Calculated properties

gas-phase dissociative electron attachment e⁻ + Mo(NtBu)2(OH) → Mo(NtBu)(OH) + NtBu⁻ | r2SCAN-D4//ωB97X-D3(BJ) (remark: not checked against measurements) | thermochemical threshold energy at 0 K: 4.15 eV
NH2/NH-terminated β-Si3N4(0001) with 6.0 NH2 nm⁻² and 6.0 NH nm⁻², N atom (in Cl4H5HfN3Ta; bonded to 2 H and Hf; accepting an H bond from N) of the adsorbed product of the step Hf-N-H* + TaCl5 → Hf-N-TaCl4* + HCl (earlier: HfCl4 binds at N-H and loses Cl as HCl, then NH3 replaces the grafted group's Cl with NH2, releasing HCl (three times)), 0.67 nm⁻² coverage | r2SCAN+rVV10 (remark: the product may have lower forms) | bond length N-H: 1.02 Å | bond length N-Hf: 2.13 Å | hydrogen-bond length from H to its acceptor (accepted from N): 2.17 Å | height above the adsorbate-free surface's top heavy atom: 1.2 Å
delafossite palladium cobaltate, r2SCAN-relaxed structure | HSE06 + Boltzmann transport with a constant mean free path (remark: not checked against measurements) | transverse orbital magnetoresistance Δρ/ρ (averaged over three axes, with field times mean free path at 100 T nm): 0.14 % | transverse orbital magnetoresistance Δρ/ρ (averaged over three axes, with field times mean free path at 1000 T nm): 12 % | longitudinal orbital magnetoresistance Δρ/ρ (averaged over three axes, with field times mean free path at 100 T nm): 0.002 % | longitudinal orbital magnetoresistance Δρ/ρ (averaged over three axes, with field times mean free path at 1000 T nm): 0.12 %
interstitial F at the Σ7 (321)[-111] symmetric tilt grain boundary in CsCl-type RuAl, 1.0 solute atoms per nm² | GGA-PBEsol (remark: not checked against measurements) | segregation energy from the same sort of site in bulk RuAl (negative if bound) (most stable site): -2.21 eV
amorphous 1:4:1 indium-gallium-zinc oxide, O atom (bonded to 1 In and 2 Ga; 3.28 Å from the defect) at an O vacancy holding one H (charge +1; as H on metal; the missing O was bonded to 1 In and 2 Ga; nearest metals Ga at 1.9 Å, In at 2.5 Å, Ga at 2.9 Å, Ga at 2.9 Å and Ga at 3.3 Å) | LAK on r2SCAN geometries (remark: such values missed their lab check; a learned potential made the glass) | quadrupole coupling C_Q of ¹⁷O: 4.84 MHz
an adlayer of Cp on Al-terminated θ-CuAl2(001), 1.83 nm² cell | RPBE//rev-vdW-DF2 (remark: not checked against measurements; the surface itself rearranges) | mean formation energy per adsorbate (4.4 per nm², against CH4(g) and H2(g)): 7.07 eV | mean formation energy per adsorbate (4.9 per nm², against CH4(g) and H2(g)): 7.36 eV | mean formation energy per adsorbate (5.5 per nm², against CH4(g) and H2(g)): 7.64 eV
cleavage of the Ge–Ge bond in GeH(GeH3)F-GeH3 (Ge cluster model) by F⁻ in aqueous solution, 3 additional explicit H₂O, etchant at 1 mol L⁻¹, associative reaction path | ωB97M-V/SMD//B3LYP-D4 (remark: this method missed its lab check) | Gibbs energy of the reactant complex relative to the separated reactants (25 °C): 37.4 kJ/mol | Gibbs energy of the first intermediate relative to the separated reactants (adduct, 25 °C): 21.4 kJ/mol | Gibbs energy of the third transition state relative to the separated reactants (H transfer, 25 °C): 125.7 kJ/mol | Gibbs energy of the product complex relative to the separated reactants (25 °C): 13.2 kJ/mol
[MoO2(C2H5O2)(OH)(H2O)] in aqueous solution, octahedral, singlet, ligand bound by 1 alcohol O and 1 alcohol OH, protonated at coordinated alcohol O; ligand, in any protonation state: ethylene glycol | B3LYP-D4/C-PCM with 12 explicit outer waters | number of hydrogen bonds accepted from the outer waters: 5
otherwise hydrogen-terminated Si(110) surface, band of the bend of SiH bonded to three Si (mixed with the bend of SiH bonded to Ge and two Si; 4 modes per cell) at the reacting site after the step Cl* + H* → HCl(g) (at two bonded surface atoms (Si-Cl and Ge-H)), A_cell = 1.3 nm² | GGA-PBEsol (remark: not checked against measurements; the product may have lower forms; rough, from few k-points) | infrared intensity (per cell, summed over both in-plane directions): 1200 km/mol
cubic molybdenum (Mo) (Im-3m), complex of off-centre F_Mo with one O interstitial, 108-site cell, pair separation 2.23 Å, no common host neighbours, F with 3 and O with 5 Mo neighbours | r²SCAN | shortest O-Mo distance: 1.99 Å
non-crystalline In-Ga oxide of metal composition In:Ga = 3:1, O atom (bonded to 2 In and 1 Ga; 3.17 Å from the defect) at interstitial H (charge -1; as H on metal; nearest metals In at 1.9 Å, In at 2.0 Å, In at 3.2 Å, In at 3.4 Å and In at 3.5 Å) | r²SCAN (remark: not checked against measurements; a learned potential made the glass; usually not the lowest form at this charge; without the cell's charged background, about 0.2 eV higher per unit of positive charge; with the core hole its sign may differ) | initial-state O 1s binding-energy shift (relative to its element's mean in the defect-free film): -0.40 eV | initial-state O 1s binding-energy shift (relative to the same atom without the defect): -0.04 eV
reaction SiF2(OSiH3)2 + H2SO4 → SiF2(OSiH3)(OS(O)2(OH)) + SiH3(OH) in aqueous solution, 1 M in pure H2O, no dissociation, no explicit solvent waters | PBE0-D3(BJ)/SMD//B3LYP-D4 (remark: checked against only a few measurements) | Gibbs energy of reaction at 25 °C: 42.8 kJ/mol
rutile stannic oxide, Y substitutional on Sn (YSn), defects of charge -1 at 1 × 10²⁰ cm⁻³, no scattering by free electrons or holes | r2SCAN + T-matrix and Boltzmann transport (remark: this method missed its lab check on dopants that give free carriers; the defect's scattering is probably a little low) | mean phonon-defect scattering rate (1.5 THz): 0.51 ns⁻¹ | mean phonon-defect scattering rate (2 THz): 3.8 ns⁻¹ | mean phonon-defect scattering rate (3 THz): 39 ns⁻¹ | mean phonon-defect scattering rate (4 THz): 31 ns⁻¹ | mean phonon-defect scattering rate (6 THz): 51 ns⁻¹ | mean phonon-defect scattering rate (8 THz): 55 ns⁻¹
MoSi2 (I4/mmm), Ag migration by the vacancy mechanism, on Si's site, paired with a vacancy of Si, rich limits set by the pure elements or spontaneous vacancies, ignoring other compounds | PBEsol on r2SCAN geometries (remark: the same calculation in r2SCAN missed its lab check; may not be converged with the cell's size; diffusion in real samples may be far faster) | activation energy of diffusion with equilibrium vacancies (Mo-rich): 2.68 eV | activation energy of diffusion with equilibrium vacancies (Si-rich): 3.58 eV
low-density amorphous InGaZnO4 (5.24 g/cm³), O atom (bonded to 1 Ga and 2 Zn; 3.47 Å from the defect) at an O vacancy (charge 0; the missing O was bonded to 1 In, 2 Ga and 1 Zn; nearest metals Zn at 1.7 Å, Ga at 1.8 Å, Ga at 1.9 Å, In at 2.5 Å and Zn at 3.7 Å) | r²SCAN (remark: not checked against measurements; a learned potential made the glass; with the core hole its sign may differ) | initial-state O 1s binding-energy shift (relative to its element's mean in the defect-free film): -0.08 eV | initial-state O 1s binding-energy shift (relative to the same atom without the defect): -0.15 eV
one O2 molecule on free-standing graphene with a six-atom hole (one ring) whose 6 rim atoms are replaced by O | rev-vdW-DF2 on r2SCAN+rVV10 geometries (remark: r2SCAN+rVV10 missed its lab check on the few such cases measured) | adsorption energy (in its physisorption well on the way out, negative if bound): -0.115 eV | adsorption energy (in its physisorption well on the way in, negative if bound): -0.131 eV | energy relative to the free gas (in its well within the opening): -0.114 eV
tetragonal niobium phosphide (NbP) (I4_1md), unsupported 0.5-nm-thick nanosheet with (100) faces, made, 3 monolayers | r²SCAN (remark: magnetic here, unlike the bulk, perhaps spuriously; functionals differ widely on its moments) | density of states at the Fermi level: 0.678 states/(eV atom)
a shorted capacitor of tetragonal (P4mm) BaTiO3 (001) between SrO-ended SrRuO3(001) electrodes, 17 cation planes thick, ending in TiO2, cubic perovskite SrRuO3 strained to fit the film, abrupt single-domain model, with Zr in place of all the outermost cations at its top interface, polarized toward the top interface | LDA on r2SCAN+rVV10 geometries (remark: not checked against measurements) | out-of-plane electric field in the film (negative if it opposes the polarization): -1.7 MV/cm
the aqueous cleavage of the Si-Si bond of SiH2(OH)-SiH2OH (a cluster model of silicon) by water, 3 further explicit waters, in pure water, associative path | ωB97M-V/SMD//B3LYP-D4 (remark: this method missed its lab check) | gas-phase electronic part of the Gibbs energy barrier at 25 °C: 58.1 kJ/mol | continuum solvation part of the Gibbs energy barrier at 25 °C: 1.2 kJ/mol | zero-point part of the Gibbs energy barrier at 25 °C: 3.6 kJ/mol | thermal enthalpy part of the Gibbs energy barrier at 25 °C: -3.3 kJ/mol | entropic (-TΔS) part of the Gibbs energy barrier at 25 °C: 48.1 kJ/mol
Ga/Gd co-substituted wurtzite AlN with cation-site fractions of 12.5% Ga and 12.5% Gd, relaxed lattice parameters and positions (zero stress), one Al36Ga6Gd6N48 SQS, no configurational averaging | r2SCAN+rVV10 | volume per cation site: 22.70 Å³ | c/a ratio: 1.595 | mean internal parameter u: 0.3827
the gas-phase dissociation SiOF⁺ → SiF + O⁺ | ωB97M-V//ωB97X-D3(BJ) (remark: not checked against measurements) | dissociation energy at 0 K: 9.31 eV
cubic rhodium aluminide (RhAl) (Pm-3m), Ti substitutional on Rh (TiRh) | r²SCAN (remark: not checked against measurements; it's magnetic in only some functionals) | formation energy relative to that of Ti's most stable site (extreme Rh-rich limit, where a native defect costs no energy): 3.64 eV | formation energy relative to that of Ti's most stable site (extreme Al-rich limit, where a native defect costs no energy): 0.37 eV | formation energy relative to that of Ti's most stable site (chemical potentials midway between their two extremes): 2.00 eV
amorphous Ta2O5 surface with an OH density of 4.7 nm⁻², reaction O-H* + HfCl4 → O-HfCl3* + HCl at a full inhibitor layer of (dimethylamino)trimethylsilane (bound by SiMe3(NMe2) + H* → SiC3H9* + C2H7N; 3.9 per nm²), less one molecule per cell,, slab cell with a surface area of 1.27 nm² | rev-vdW-DF2//r2SCAN+rVV10 (remark: not checked against measurements; one patch of a glass that a learned potential made; the slab has a lower form) | transition-state energy (relative to the separated reactants): 0.33 eV | activation barrier (from the adsorbed state): 0.93 eV | shift of the transition-state energy by the inhibitor (inhibited less uninhibited surface, each at its best site): 1.47 eV | reaction energy (from the separated reactants to the adsorbed products): 0.27 eV | reaction energy (from the separated reactants to the separated products): -0.18 eV
(110)-oriented W with a (2×1) superstructure of O in threefold hollows (one O per two surface W atoms), tetrakis(ethylmethylamido)hafnium adsorbed, slab cell with a surface area of 1.13 nm² | transition-state theory on rev-vdW-DF2//r2SCAN+rVV10 (remark: not checked against measurements; crowded by its periodic images) | Arrhenius activation energy of molecular desorption (250 °C): 2.02 eV | log10 of the rate constant of molecular desorption in s⁻¹ (150 °C): 0.0 | log10 of the rate constant of molecular desorption in s⁻¹ (250 °C): 4.6 | log10 of the rate constant of molecular desorption in s⁻¹ (350 °C): 7.8 | log10 of the rate constant of molecular desorption in s⁻¹ (450 °C): 10.0
hexagonal Zr5Ir3 (P6_3/mcm), r2SCAN-relaxed structure | HSE06 + Boltzmann transport with a constant mean free path (remark: the same calculation in r2SCAN missed its lab check; so anisotropic that a polycrystal's value can lie far from the mean) | apparent carrier density from the size of the mean Hall coefficient at 295 K: 1.89 ×10²² cm⁻³ | Hall mobility at 295 K per nm of mean free path: 1.73 cm²/(V s)
gaseous Si(CH2SiMe3)F3, name: trifluoro(trimethylsilylmethyl)silane | r2SCAN-D4//ωB97X-D3(BJ) (remark: not checked against measurements) | vertical ionization energy: 10.20 eV | adiabatic ionization energy: 9.37 eV
Si2N2O (Cmc21), interstitial H, charge -1, C1 symmetry, local vibrational mode: the highest of 2, mainly a stretch of Si-H | r²SCAN | share of the mode's kinetic energy (on the defect's H): 0.97 | share of the mode's kinetic energy (on a Si 1.52 Å from the defect's H): 0.02
a-Al2O3 with Pt(111) top and bottom electrodes, Pt atom (bonded to 12 Pt at 2.71 to 2.83 Å; 4.5 Å into the electrode from the electrode's outer plane) in a stack | r²SCAN (remark: one small model of the interface) | Bader charge of Pt (ground state): 0.02 e
orthorhombic LiIr3 (Imm2), r2SCAN-optimized geometry with lattice parameters a < c < b | r2SCAN + spin-orbit coupling + Boltzmann transport with a constant mean free path (remark: the same calculation in r2SCAN missed its lab check) | apparent carrier density from the size of the mean Hall coefficient at 295 K: 5.56 ×10²² cm⁻³ | Hall mobility at 295 K per nm of mean free path: 1.32 cm²/(V s)
transition state in the aqueous cleavage of the Al-N bond of [Al(OH)3-NH2]⁻ (a cluster model of AlN in an alkali) by OH⁻, 3 further explicit waters, etchant at 1 mol/L, hydrolysis; at this point: Al-N breaks | ωB97M-V/SMD//B3LYP-D4 (remark: continuum solvation is poor at so high a charge) | Al-N Wiberg bond order (bond to the leaving group): 0.16 | intrinsic atomic orbital charge on the central Al: 1.43 e | intrinsic atomic orbital charge on the leaving N: -0.82 e
surface-hydroxylated (0001) α-Al2O3 (areal density of bridging OH = 15.3 nm⁻²), C atom (bonded to 3 H and Al; one of 2 alike) of intact adsorbed AlHMe2, 0.73 nm⁻² coverage | r2SCAN ΔSCF on r2SCAN+rVV10 geometries (remark: its lab check passed, but had no case like this) | core-level C 1s binding energy (from the vacuum level of the adsorbate-free surface, calibrated to one measured line): 287.61 eV
gas-phase reaction SbH2Br⁻ → SbHBr + H⁻ | ωB97M-V//ωB97X-D3(BJ) (remark: not checked against measurements) | dissociation energy at 0 K: 3.04 eV